PBE run on chalcopyrite CuAlS₂ finished: ΔHf = -0.82 eV/atom
HSE06 run on orthorhombic barium lutetium oxide (BaLu₂O₄) in Pnma, orthorhombic, NSP calculation finished: ΔHf = -3.38 eV/atom
r²SCAN run on Mg2RuB2 in Immm finished: ΔHf = -0.19 eV/atom
PBE run on Nb3Mn3Ge2As in P-62m finished: ΔHf = -0.40 eV/atom